| crystal | space group | case | functional | remark | result | lab value |
|---|---|---|---|---|---|---|
| SnGe4STe4 | R3m | - | PET-OMat-S (machine-learned potential) | without LO-TO splitting | ω_max(Γ) 226 cm⁻¹ | - |
| Hf3CN2 | P-3m1, No. 164 | - | r²SCAN | - | DOS within ~0.4 eV of EF 0.233 states/eV per atom | - |
| lithium metatitanate | Immm, No. 71 | neutral Ti vacancy, 30-atom supercell | GGA-PBE | - | total spin moment per cell 4 μ_B; largest local magnetic moment (spin contribution) 0.309 μ_B | - |
| H2CoO2 | C2/m, No. 12 | Ag incorporated on the Co sublattice, 1/6 substitution | rVV10 | - | substitution energy E_sub 1.20 eV | - |
| wurtzite zinc monosulfide | - | - | HSE | - | computed electronic band gap 3.74 eV | band gap 3.91 eV (2H, 2 K, gap at Gamma) |
| cubic boron monoarsenide(110) | F-43m, No. 216 | slab thickness = 6.8 Å | GGA-PBEsol | - | IP 5.26 eV | - |
| zinc-blende indium monophosphide(110) | - | slab thickness = 4.2 Å | GGA-PBE | - | average nearest-neighbor distance ⟨dNN⟩ 2.510 angstrom; height difference between the highest and lowest nuclei in the film 2.574 angstrom; shortest nearest-neighbor distance 2.510 angstrom | - |
| silver tin diselenide | R-3m, No. 166 | neutral Sn vacancy, relative to the pure elements, supercell of 28 atoms | SevenNet-l3i5 (machine-learned potential) | - | formation enthalpy 0.80 eV | - |
| ordered SrTe0.25Se0.75 | Pm-3m, No. 221 | - | GGA-PBEsol | - | volume per atom 31.5 Å^3/atom | - |
| magnesium orthogermanate | P-3m1, No. 164 | - | GGA-PBE | - | computed width of the largest electronic gap close to EF 3.334 eV; computed energy separation between the highest filled and lowest empty states 3.334 eV | Mg2GeO4 (spinel, Fd-3m): optical gap 5.1 eV (film, spectroscopic ellipsometry) |
| LiInO2 | P4/nmm | Mn substituting for Li, under +1.5% of biaxial strain in the (001) plane (on the ordered crystal's own axes), 25% Mn | PBE+D3(BJ) | - | length of lattice vector a 3.374 angstrom; c 8.542 angstrom; average bond length at the dopant site (4 nearest neighbors) 1.972 angstrom; volume change per atom 3.112 % | - |
| PdSeS | P21/c, No. 14 | neutral Pd-on-Se antisite defect, 24-atom supercell | HSE | - | computed width of the largest electronic gap close to EF 0.479 eV; computed energy separation between the highest filled and lowest empty states 0.479 eV | undoped PdSeS (PdS2 type): band gap 0.65 eV |
| anti-CdCl2-type dicesium oxide(11-20) | - | slab thickness = 4.1 Å | GGA-PBEsol | - | CBM depth below vacuum 1.23 eV | Cs2O (R-3m): electron affinity 0.6 eV (approximate) |
| L10 NiFe(110) | - | slab thickness = 8.9 Å | GGA-PBEsol | - | net magnetic moment μ 1.71 μB/atom | - |
| BiSbSTe2 | R3m, No. 160 | ultrathin sheet, 2L | revPBE+D3 | doubtful | CBM depth below vacuum 5.69 eV | - |
| Fe2CoNi2 | I4/mmm | (110) surface, 7.0 Å film | GGA-PBEsol | - | work function 4.77 eV | - |
| ordered Hf0.5Ti0.5SSe | - | Br incorporated on the S sublattice in a sheet, -1.6% in-plane biaxial strain, 25% Br doping | LDA | - | computed energy separation between the highest filled and lowest empty states 0.000 eV | - |
| ordered BaI1.25Cl0.75 | Pm, No. 6 | - | r²SCAN | - | volume per atom 38.6 Å^3/atom | - |
| TaCu | R-3m | (10-10) surface, 4.0 Å film | GGA-PBE | - | work function 4.21 eV | - |
| HfTaO4 | P4/mmm, No. 123 | - | GGA-PBEsol | - | length of lattice vector a 3.548 angstrom; c 4.930 angstrom; ρ 11.33 g cm⁻³; average nearest-neighbor distance ⟨dNN⟩ 2.150 angstrom; average distance between Hf and its 8 nearest neighbours 2.175 angstrom | - |
| YSc2AlN4 | R3m | neutral Al vacancy, 32-atom cell | LDA | - | mean outward NN displacement Δr around the defect 0.134 angstrom; maximum host-atom displacement 0.148 angstrom | - |
| YAl2Ge2 | P-3m1, No. 164 | neutral Al-on-Y antisite defect, 30-atom supercell | LDA | - | DOS within ~0.4 eV of EF 0.287 states/eV per atom | - |
| Sn3Se4S2 | P-1 | - | SevenNet-0+D3(BJ) (machine-learned potential) | - | compression modulus 32 GPa | - |
| NaCuSe | Cmme, No. 67 | neutral interstitial Se, biaxial ε∥ = +0.8% on (110), 24 atoms/cell | LDA | - | computed width of the largest electronic gap close to EF 0.376 eV; computed energy separation between the highest filled and lowest empty states 0.376 eV | - |